Simulation summary

When the wet-etch step in which H₃PO₄ and H₃O⁺ in water jointly break the Si-O bond of the SiO₂ cluster model Si(OH)₂F-OSiH₃ (associative mechanism, not the lowest pathway located, 3 additional explicit waters, preformed etchant complex at 1 mol/L) is calculated with LC-ωPBE-D3(BJ)/SMD//B3LYP-D4 (remark: this method missed its lab check), the Gibbs energy barrier at 25 °C (largest rise from the reactants or any minimum reached first) is 63.5 kJ/mol. When germanium-doped wurtzite Zn₀.₆₇Mg₀.₃₃O (2.08% of the cation sites) with 2.08% compensating cation vacancies (σ = 0, Zn₃₀Mg₁₆GeO₄₈ SQS (one configuration), homogeneous P reversal, wurtzite → h-BN-like → inverted wurtzite) is calculated with PBEsol (remark: not checked against measurements), the switching barrier is 45.0 meV per formula unit, the energy of the reversed state relative to the start, with the dopants left in place is 4.4 meV per formula unit and the spontaneous polarization (half the charge switched along c) is 80.8 μC/cm². When the SbOBr₂ + Br⁺ + 2e⁻ channel in the electron ionization of gas-phase SbOBr₃ is calculated with r2SCAN-D4//ωB97X-D3(BJ) (remark: not checked against measurements), the thermochemical threshold energy at 0 K is 13.99 eV. When a free-standing 0.86 nm diameter [10-10] nanowire of Co (space group P63/mmc) (24 atoms per repeat, 300 K, current along the wire, by projection on atomic spheres) is calculated with PBEsol (remark: a lower magnetic state may have been missed), the share of the ballistic conductance (on the undercoordinated atoms) is 76.0 %. When the aqueous cleavage of the Si-O bond of Si(CH2Cl)(OH)2-OSiH3 (a cluster model of a low-k film or a silane's monolayer) by water (3 further explicit waters, in pure water, associative path) is calculated with ωB97M-V/SMD//B3LYP-D4 (remark: this method missed its lab check), the electronic energy of the reactant complex relative to the separated reactants is -39.6 kJ/mol, the electronic energy of the first transition state relative to the separated reactants (Si-O forms and 2 H transfers) is 29.5 kJ/mol, the electronic energy of the first intermediate relative to the separated reactants (adduct) is 24.3 kJ/mol, the electronic energy of the second transition state relative to the separated reactants (H transfer) is 24.4 kJ/mol, the electronic energy of the second intermediate relative to the separated reactants (adduct) is 17.2 kJ/mol and the electronic energy of the third transition state relative to the separated reactants (Si-O breaks) is 21.1 kJ/mol. We ran r2SCAN-D4//ωB97X-D3(BJ) on gaseous WH2Cl⁺ (triplet, cation of: chlorodihydridotungsten) (remark: the singlet is spin-contaminated, so the true gap is probably about twice this) and found that its electronic energy of the singlet relative to the triplet is 0.26 eV. We ran transition-state theory on optB88-vdW//r2SCAN+rVV10 on Mo(CO)6 adsorbed on a full inhibitor layer of methanesulfonic acid (bound by MeSO3H → CH3SO3* + ½ H2; 6.1 per nm²) on clean tungsten (110) surface (surface cell area 1.48 nm²) (remark: not checked against measurements; with estimated vibrations) and found that its log10 of the rate constant of molecular desorption in s⁻¹ (150 °C) is 12.1 and its log10 of the rate constant of molecular desorption in s⁻¹ (250 °C) is 13.0. We ran r2SCAN+rVV10 on tin-doped tetragonal HfO₂ (P42/nmc) with 3.12% of cation sites taken by Sn and 3.12% of O sites empty without charge compensation (σ = 0, single SQS configuration, Hf₃₁SnO₆₂) and found that its mean Bader charge of Sn is 0.43 e, its mean Bader charge of Hf is 2.72 e and its mean Bader charge of O is -1.37 e. We ran ωB97M-V//r2SCAN+rVV10 with a CCSD(T) cluster correction on the etch step (*Si)2(*SiH)Si(OH) + HCl(g) → (*Si)2(*SiH)SiCl + H2O(g) (HCl replacing OH) on Si(100)-(2×1), with one OH and one H on each dimer, and every OH on the same side of the row (1.18 nm² cell) (remark: not checked against measurements) and found that its adsorption energy before reaction (negative if bound) is -0.42 eV, its reaction energy (from the separated reactants to the separated products) is -0.19 eV, its reaction energy (from the separated reactants to the adsorbed products, before desorption) is -0.66 eV and its desorption energy of the gaseous product is 0.47 eV. We ran rev-vdW-DF2 on an ordered monolayer of the thiol C6HF5S (R-SH → RS* + H*, R = pentafluorophenyl, H* on a surface anion) on uncoated Cu₂O(111) substrate (molecular coverage 2.15 nm⁻², 2 per periodic cell) (remark: this kind of calculation missed its lab check; such tilts were far too large; a non-stoichiometric surface may be more stable; includes a rearrangement of the surface) and found that its mean tilt of the tails from the surface normal is 52 degrees. When an O atom (neighbours Zn at 1.89 Å (which has 4 O), Zn at 2.03 Å (4 O), Zn at 2.04 Å (3 O), In at 2.45 Å (6 O); 2.59 Å from the defect) at an O vacancy (charge 0; the missing O was bonded to 1 In and 3 Zn; nearest metals Zn at 1.6 Å, Zn at 1.8 Å, In at 1.9 Å, Zn at 2.5 Å and Ga at 3.3 Å) in amorphous InGaZnO₄ (a-InGaZnO₄) (smeared by 1 eV, energy axis anchored to the peak position measured for ZnO) is calculated with r2SCAN with half a core hole (remark: such values missed their lab check; a learned potential made the glass), the onset of the O K-edge absorption (where the cross-section reaches 0.25 Mb) is 531.16 eV, the centroid of the O K-edge absorption (over 528 to 548 eV) is 538.40 eV, the peak energy of the O K-edge absorption (1st of 2 peaks) is 533.6 eV and the peak energy of the O K-edge absorption (2nd of 2 peaks) is 537.2 eV. When the gas-phase dissociation ZnEtCl⁺ → ZnCl + C2H5⁺ is calculated with ωB97M-V//ωB97X-D3(BJ) (remark: not checked against measurements), the dissociation energy at 0 K is 1.42 eV. When a Ga atom (neighbours O at 1.82, 1.85, 1.85 and 1.86 Å; nearest metal Ga at 2.90 Å; 2.41 Å from the defect) at interstitial H (charge +1; as a hydroxyl; nearest metals Ga at 2.4 Å, Zn at 2.5 Å, Ga at 3.1 Å, In at 3.2 Å and Zn at 3.7 Å) in amorphous indium gallium zinc oxide with an atomic ratio of In:Ga:Zn = 3:2:1 is calculated with LAK on r2SCAN geometries (remark: such values missed their lab check; a learned potential made the glass), the quadrupole coupling C_Q of ⁷¹Ga is 18.0 MHz and the field-gradient asymmetry η is 0.40. When dissociative electron capture by gaseous NO₃ to give NO₂⁻ and atomic oxygen (parent molecule: the neutral radical of the nitrato ligand) is calculated with ωB97M-V//ωB97X-D3(BJ) (remark: not checked against measurements), the thermochemical threshold energy at 0 K is -0.21 eV. When an O atom (bonded to 3 In; 3.10 Å from the defect) at an O vacancy holding two H (charge +2; as one H on metal and a hydroxyl; the missing O was bonded to 2 In and 2 Ga; nearest metals Ga at 2.0 Å, In at 2.2 Å, Ga at 2.2 Å, In at 2.7 Å and Ga at 3.4 Å) in amorphous In-Ga oxide (In:Ga = 3:1) is calculated with LAK on r2SCAN geometries (remark: such values missed their lab check; a learned potential made the glass), the quadrupole coupling C_Q of ¹⁷O is -3.11 MHz. When Al-doped Ir(111)/bcc Ta(110) coincidence interface (one impurity atom per 0.77 nm², near-coincidence match of 6:5 surface cells, in-plane rotation 19.5°, misfit accommodated by straining the tantalum 0.8% and -1.3%) is calculated with RPBE (remark: the same calculation in r2SCAN missed its lab check; an idealized interface, with no sites tried inside the Ta; the conductor would break within itself first), the Rice-Wang change in the work of separation per solute atom (negative if embrittling) (solute on the Ta fracture surface) is 1.44 eV.